Simulation summary

Calculations on Sb₂O₂S (C2/c) with DFT-PBEsol yield a Sb-site bond length averaged over the 3 nearest neighbours of 2.164 Å.